At the DD-PBE0 on HSE06 geometries level, substitutional In in diamond cubic Si (Fd-3m) (charge 0, spin 1/2, about Cs symmetry, nucleus: Si with 4 Si at 2.33 to 2.36 Å, 2.33 Å from the atom with the most spin) (remark: the cell is far too small for this state; the isotropic part lacks core polarization) shows a ²⁹Si isotropic hf coupling (A_xx + A_yy + A_zz)/3 of 3.02 MHz and a ²⁹Si anisotropic hyperfine parameter b (with A∥ = a + 2b) of -2.10 MHz. According to r2SCAN+SOC + Boltzmann transport with a constant mean free path, MoB-type BW (DFT-r2SCAN optimised crystal structure) (remark: the same calculation in r2SCAN missed its lab check) has a low-field ordinary Hall constant at 295 K for a field applied along the a direction (positive if hole-like) of -1.57 ×10⁻¹⁰ m³/C, a normal Hall coefficient at 295 K in a weak magnetic field parallel to c (negative for n-type conduction) of -0.992 ×10⁻¹⁰ m³/C and an ordinary Hall coefficient R_0 in the weak-field limit at 295 K, averaged over directions (negative for electron-like carriers) of -1.38 ×10⁻¹⁰ m³/C. At the ωB97M(2)//PBE0-D3(BJ) level, the gas-phase reaction Al(N(CH3)2)Cl2 → AlHCl2 + CH3NCH2 (remark: not checked against measurements) shows an enthalpy of reaction at 298 K of 184.4 kJ mol⁻¹. At the HSE06 on r2SCAN geometries level, an O atom (bonded to 1 In, 1 Ga and 1 Zn; 3.98 Å from the defect) at an O vacancy (charge +2; the missing O was bonded to 3 Ga; nearest metals Ga at 2.5 Å, Ga at 2.6 Å, Ga at 2.8 Å, Zn at 3.5 Å and Ga at 3.6 Å) in amorphous In-Ga-Zn oxide (In:Ga:Zn = 1:2:1) (remark: such values missed their lab check; a learned potential made the glass; includes a lasting rearrangement of the glass) shows a C_Q(¹⁷O) of 5.50 MHz. At the rev-vdW-DF2 level, the surface reaction AlH(ads) → Al(ads) + H(ads) on Al/Co-terminated CoAl(110) (remark: this method missed its lab check) shows an E_a from the adsorbed reactant of 0.16 eV. According to transition-state theory on r2SCAN+rVV10, the reaction HfCp(OMe)3 → Hf(C5H5)(OMe)2* + OMe* (HfCp(OMe)3 = (cyclopentadienyl)trimethoxohafnium) at a full inhibitor layer of acetic acid (bound by AcOH → C2H3O2* + ½ H2; 7.6 per nm²) on pristine Ru(0001) (1.57 nm² slab cell, gas phase at 10 Pa) (remark: not checked against measurements; from a constrained structure, not a true saddle; the final products' energy is unknown; the inhibitors move aside, over an unknown barrier; with estimated vibrations) has a log10 of the net turnover frequency in s⁻¹ at 150 °C, neglecting competing reactions of -47.8, a log10 of the net turnover frequency in s⁻¹ at 250 °C, neglecting competing reactions of -39.7 and a log10 of the net turnover frequency in s⁻¹ at 350 °C, neglecting competing reactions of -34.2. According to rev-vdW-DF2, SiO adsorbate on the silicon-terminated (112) face of tetragonal-phase WSi2 has a nearest-neighbour O_ads–Si_surf distance of 1.67 Å, a shortest bond between an Si atom of the adsorbate and an Si atom of the surface of 2.62 Å, a nearest-neighbour Si_ads–W_surf distance of 3.13 Å and an O–Si bond length in the adsorbate of 1.74 Å. At the ωB97M-V//ωB97X-D3(BJ) level, the product complex of the gas-phase ligand exchange Pt(MeCp)(CH3)3 + AlH3 → PtH(MeCp)(CH3)2 + AlH2(CH3) (singlet) (remark: not checked against measurements) shows a H(298 K) − ΣH(free reactants, 298 K) of -112.8 kJ mol⁻¹. According to LAK on r2SCAN geometries, an O atom (bonded to 2 In and 2 Zn at 1.98 to 2.19 Å) in underdense amorphous InGaZnO4 of density 5.53 g/cm³ (quenched structure 1, no defects) (remark: such values missed their lab check; a learned potential made the glass) has a C_Q(¹⁷O) of -3.72 MHz. At the harmonic transition-state theory on r2SCAN+rVV10//rev-vdW-DF2 level, Ir(111): cyclo[CCCHCHCHCH]* → cyclo[CCCCHCHCH]* + H* (remark: the same calculation in rev-vdW-DF2 missed its lab check on barriers) shows a log10(k_f/s⁻¹) at 200 °C of 2.7, a log10(k_f/s⁻¹) at 300 °C of 4.4, a log10(k_f/s⁻¹) at 400 °C of 5.7 and a common logarithm of the rate constant of the back reaction in s⁻¹ per site, at 300 °C and unit coverages of 8.6. According to RPBE + transition-state theory with a kT/h prefactor, an N dangling bond (backed by two Si) near the interface of Si3N4 on the polar faces of GaN (4.8 Å into the amorphous Si3N4 from interface 2, the N face, (000-1), of GaN against Si3N4, total charge 0, reaction: N• + H2 → N-H + H) (remark: one path at one site in one model; not checked against measurements) has a log10(k_reverse [s⁻¹]) at 125 °C, incl. ZPE of 9.2 and a log10(k_reverse [s⁻¹]) at 400 °C, incl. ZPE of 11.0. At the r²SCAN level, an O atom (bonded to 2 In and 1 Ga; 2.73 Å from the defect) at an O vacancy (charge 0; the missing O was bonded to 2 In and 1 Ga; nearest metals Ga at 1.6 Å, In at 1.9 Å, In at 2.4 Å, Ga at 3.0 Å and Ga at 3.4 Å) in a-InGaO (In:Ga = 1:2) (remark: not checked against measurements; a learned potential made the glass; with the core hole its sign may differ) shows an initial-state ΔBE(O 1s) vs. the O mean in the defect-free film of 0.00 eV and an O 1s binding energy shift in the initial-state approximation, relative to the same atom without the defect of -0.12 eV. At the transition-state theory on r2SCAN+rVV10 level, the reaction Zn (adatom) + In (top layer) → Zn (top layer) + In (adatom) (an adatom's exchange into the top layer) on clean InAs (110) (surface supercell of 1.57 nm²) (remark: not checked against measurements) shows a log10 of k in 1/s for the activated step at a temperature of 400 °C of 5.5, a log10 of k in 1/s for the activated step at a temperature of 550 °C of 6.8 and a log10 of k in 1/s for the activated step at a temperature of 700 °C of 7.7. At the HSE06 level, Cl on O's site in a stack of amorphous Al2O3 between Mo(110) electrodes (1.8 Å from the electrode's outer plane at interface 1, at a site bonded to 1 Al + 3 Mo, 8.9×10¹³ per cm²) (remark: one site in one model; includes another atom's leaving its site; includes a wider rearrangement of the stack; not checked against measurements) shows a defect formation energy, E_F set by the metal electrode, μ from the total energies of the Cl2 and O2 molecules of 2.91 eV. According to LAK on r2SCAN geometries, an In atom (with a share of the trapped electrons; neighbours O at 2.14, 2.27, 2.31 and 2.50 Å; nearest metal In at 2.93 Å; 2.01 Å from the defect) at an O vacancy (charge 0; the missing O was bonded to 2 In and 1 Ga; nearest metals In at 2.0 Å, In at 2.4 Å, Ga at 2.6 Å, Zn at 3.1 Å and In at 3.8 Å) in amorphous In-Ga-Zn oxide (In:Ga:Zn = 1:1:2) (remark: such values missed their lab check, which had only other elements; a learned potential made the glass) has a quadrupole coupling constant C_Q of ¹¹⁵In of -318 MHz and a quadrupolar asymmetry parameter η_Q of 0.19. At the HSE06 on r2SCAN geometries level, an O atom (bonded to 3 In and 1 Zn; 3.87 Å from the defect) at an O vacancy holding one H (charge +1; as H on metal; the missing O was bonded to 1 In and 2 Ga; nearest metals Ga at 1.8 Å, In at 2.3 Å, Ga at 2.7 Å, In at 3.6 Å and In at 3.6 Å) in amorphous In-Ga-Zn oxide (In:Ga:Zn = 4:1:1) (remark: such values missed their lab check; a learned potential made the glass) shows a C_Q(¹⁷O) of -2.49 MHz.